Simulation summary

| Crystal | Symmetry | Method | Result |
|---|---|---|---|
| tetragonal Ac2 C2 N1 | #141 | r2SCAN+rVV10 | crystallographic density Dx 8.38 g/cc; decomposition energy (negative if stable) 58 meV atom⁻¹; E_coh 6.22 eV atom⁻¹; N(EF) 0.24 per eV per atom |
| tetragonal Ba1 Ge1 Ru2 Sc3 | #129 | r2SCAN | crystallographic density Dx 5.95 g/cc; decomposition energy (negative if stable) -10 meV atom⁻¹; E_coh 5.06 eV atom⁻¹; N(EF) 0.49 per eV per atom |
| Y5Pd2Cu2 | I4/mmm | r2SCAN | crystallographic density Dx 6.45 g/cc; decomposition energy (negative if stable) 49 meV atom⁻¹; E_coh 4.55 eV atom⁻¹; N(EF) 0.61 per eV per atom |
| tetragonal Sb2 Ti1 | #140 | r2SCAN+rVV10 | crystallographic density Dx 7.53 g/cc; decomposition energy (negative if stable) -50 meV atom⁻¹; E_coh 3.95 eV atom⁻¹; N(EF) 0.18 per eV per atom |
| monoclinic N2 Po3 Y4 | #12 | r2SCAN | crystallographic density Dx 6.89 g/cc; decomposition energy (negative if stable) 49 meV atom⁻¹; E_coh 5.20 eV atom⁻¹ |
| Tl4Hf3O12 | P-1 | PBEsol | crystallographic density Dx 10.28 g/cc; decomposition energy (negative if stable) 73 meV atom⁻¹ |
| SrAs2O6 | P63/mcm | r2SCAN | crystallographic density Dx 4.94 g/cc; decomposition energy (negative if stable) -94 meV atom⁻¹; E_coh 4.67 eV atom⁻¹ |
| Ta3W4N9 | P-31m | r2SCAN | crystallographic density Dx 13.42 g/cc; E_coh 6.96 eV atom⁻¹; N(EF) 0.14 per eV per atom |
| rhombohedral Cl1 F15 Pd7 Sr1 | #146 | r2SCAN | crystallographic density Dx 5.88 g/cc; decomposition energy (negative if stable) 39 meV atom⁻¹; E_coh 3.56 eV atom⁻¹ |
| orthorhombic B8 Bi1 Hf4 Ta2 Tl1 | #44 | PBEsol | crystallographic density Dx 12.37 g/cc; decomposition energy (negative if stable) 86 meV atom⁻¹; N(EF) 0.26 per eV per atom |
| Ca3AuI5 | P-3m1 | r2SCAN+rVV10 | crystallographic density Dx 4.68 g/cc; decomposition energy (negative if stable) 55 meV atom⁻¹; E_coh 3.58 eV atom⁻¹ |
| triclinic Ge7 Hf1 Se24 Si4 | #1 | r2SCAN+rVV10 | crystallographic density Dx 4.62 g/cc; decomposition energy (negative if stable) 44 meV atom⁻¹; E_coh 3.74 eV atom⁻¹ |
| tetragonal La1 O8 Tl1 W2 | #82 | r2SCAN | crystallographic density Dx 7.51 g/cc; decomposition energy (negative if stable) 55 meV atom⁻¹; E_coh 6.24 eV atom⁻¹ |
| Pd2IrSbTe2 | Pnma | r2SCAN | crystallographic density Dx 10.25 g/cc; decomposition energy (negative if stable) 125 meV atom⁻¹; E_coh 4.04 eV atom⁻¹; N(EF) 0.46 per eV per atom |
| CoPt3Cu2 | P4/mmm | r2SCAN | crystallographic density Dx 15.88 g/cc; decomposition energy (negative if stable) 11 meV atom⁻¹; E_coh 5.09 eV atom⁻¹; N(EF) 0.60 per eV per atom |
| tetragonal C2 N5 Ti8 | #92 | r2SCAN | crystallographic density Dx 5.12 g/cc; decomposition energy (negative if stable) -21 meV atom⁻¹; E_coh 6.78 eV atom⁻¹; N(EF) 0.29 per eV per atom |